clean Si(111)-2×2 with adatoms, band of the symmetric Si-H stretch of SiH2 bonded to two Si (one mode per cell) at the reacting site after the step Si2H6(g) → Si2H5* + H* (at an adatom and the nearest rest atom (bare Si and bare Si)), 1.5 nm² cell
functional: r2SCAN+rVV10
remark: not checked against measurements; this method's intensities are noisy on Si and Ge, and weak ones by twofold or more; the product may have lower forms
infrared band strength per cell for out-of-plane polarisation: 2.4 km/mol

amorphous SiO2 with 4.1 OH per nm², band of the bend of OH bonded to Si (mixed with the Si-O stretch of OH bonded to Si; motion of the slab's own bonds; the 2nd highest in wavenumber of 4 such; one mode per cell) at the reacting site before the step O-H* + Hf(NEtMe)4 → O-Hf(NEtMe)3* + HNEtMe, 1.5 nm² cell
functional: r2SCAN+rVV10
remark: not checked against measurements; one small patch, and a learned potential made the glass
infrared band strength per cell for out-of-plane polarisation: 1.9 km/mol